Computed values

Crystal; Symmetry; Functional; Density [g/cm³]; Cohesive energy [eV/atom]
CsTlF2; P4/nmm; r2SCAN+rVV10; 7.04; 3.55